First-principles data

With HISS, we obtain for an O vacancy decorated with 2 H atoms in the interfacial region of SiO2 on the polar faces of GaN (1.4 Å into the amorphous SiO2 from interface 2, the N face, (000-1), of GaN against SiO2) (remark: one site in one model; the passivant doesn't stay bonded at the defect; a nearby site is lower; a lower state of another sort isn't counted; includes a wider rearrangement of the stack; the same calculation in HSE06 missed its lab check) a (+4/+2) charge transition level above the VBM of GaN of 1.37 eV.